DFT results

Er6Zn23 in Fm-3m was studied in r2SCAN, where its E_f equals -0.35 eV atom⁻¹.